DFT results

r2SCAN run on Cu2Ni (Fm-3m, No. 225) finished: lowest optical phonon frequency at Γ (imaginary shown as negative) = 183.3 cm^-1
PBEsol run on K2PdBr4 (P4/mmm) finished: lowest optical phonon frequency at Γ (imaginary shown as negative) = 47.31 cm^-1
PET-OMAD-S (machine-learned potential) run on Nb2TaC3 (Immm, No. 71), +2% biaxial strain in (001), no Poisson relaxation finished: lowest optical phonon frequency at Γ (imaginary shown as negative) = 93.52 cm^-1
PET-OMat-S (machine-learned potential) run on RuCo3Si8 (R-3m) finished: lowest optical phonon frequency at Γ (imaginary shown as negative) = 85.48 cm^-1
r2SCAN run on w-boron nitride, +1.5% (0001) biaxial strain finished: lowest optical phonon frequency at Γ (imaginary shown as negative) = 483.6 cm^-1
MACE-MPA-0+D3(BJ) (machine-learned potential) run on TiSnS3Se (P3m1), +2.4% biaxial strain in the (0001) plane, other dimensions held finished: lowest optical phonon frequency at Γ (imaginary shown as negative) = 27.00 cm^-1
PBE run on ordered CsCl0.5Br0.5 (R-3m, No. 166) finished: lowest optical phonon frequency at Γ (imaginary shown as negative) = 41.85 cm^-1, mean high-frequency relative permittivity = 2.440
PBE+D3(BJ) run on tin monoxide (Pmn21, No. 31) finished: lowest optical phonon frequency at Γ (imaginary shown as negative) = 95.75 cm^-1, mean high-frequency relative permittivity = 7.473